{"compound": "KCdInSe₃", "space_group": "Cc", "method": "r²SCAN+rVV10", "volumetric mass density [g cm⁻³]": 4.64, "energy above the lowest-energy combination of other phases [meV atom⁻¹]": 1, "cohesive energy of the solid [eV atom⁻¹]": 3.15}